{"formula": "ordered EuCd0.5Zn0.5Ge", "sg": "P3m1, No. 156", "xc": "r2SCAN", "minimum Zn–Ge interatomic distance [Å]": 2.62, "minimum Cd–Ge interatomic distance [Å]": 2.64, "minimum Eu–Ge interatomic distance [Å]": 3.15}
{"formula": "FePt4Ag", "sg": "P4/mmm, No. 123", "xc": "r2SCAN", "Fe 3d contribution to N(EF) in states per eV per Fe atom": 0.75, "Pt 5d contribution to N(EF) in states per eV per Pt atom": 0.51, "Ag 4d contribution to N(EF) in states per eV per Ag atom": 0.099}